Simulation summary

Within DD-PBE0 on HSE06 geometries, a carbon–hydrogen defect pair (C_Si–H_i) in low quartz (SiO2) (charge 0, spin 1/2, about C1 symmetry, nucleus: O with 1 C at 1.33 Å and 1 Si at 1.60 Å, 1.33 Å from the atom with the most spin) (remark: this charge is never the stable one) is found to have a ¹⁷O isotropic hyperfine coupling constant of -58.6 MHz, a uniaxial hyperfine constant b of the oxygen-17 nucleus (A∥ = a + 2b) of -15.2 MHz, an oxygen-17 quadrupole coupling constant (QCC) of -10.5 MHz and a local spin population from Voronoi analysis of 0.087 electrons.